Calculations on a (0 1 0)-oriented surface of BaZn2As2 [Pnma] (8.4 Å film) with HSE yield an IP of 4.01 eV.